Computed values

Co3Ag3Sn2 in R3m, spins alternating (10-10) planes
functional: DFT-PBE
DOS within ~0.4 eV of E_F: 0.977 states/eV per atom
largest on-site spin moment: 1.488 μ_B
total energy with respect to the ferromagnetically initialised solution: -8.68 meV per Co atom